Sr2AgO2I [R-3m], on the lattice of Sr2AgO2Br
functional: PBEsol
lowest Γ-point phonon frequency excluding acoustic modes (imaginary reported as negative): 58.72 cm-1

hexagonal PdSrO3 [P6_3mc]
functional: PET-MAD-S 1.6 (machine-learned potential)
remark: without LO-TO splitting
ω_max(Γ): 639 cm-1